Calculated properties

- rhombohedral Sn2Hf8Sc2N9 (0001) in #166: RPBE adsorption energy of whole O2 in RPBE -0.20 eV
- IrPt5Ge3 in I-4m2, (001) surface: RPBE adsorption energy of whole O2 in RPBE -0.23 eV